DFT results

compound, symmetry, functional, remark, result
ScLa2Y, "I-4m2, no. 119", HISS, "doubtful: the average over energy may be far from the value at the Fermi level itself, and can even change the other way", density of states within about 0.2 eV of the Fermi level 1.561 states/eV per atom
BaSr2NiS4, "C2/c, no. 15", vdW-DF-cx, not the ground state, net moment 0.2 μB/atom